Within GLLB-SC, monoclinic Li2SO4·H2O (space group P2_1, #4) (on the r2SCAN structure) is found to have a calculated least direct gap of 10.31 eV.
Within evGW0, triclinic Tl4Ta2S11 (space group P-1, #2) (on the r2SCAN+rVV10 structure) is found to have a calculated least direct gap of 2.66 eV.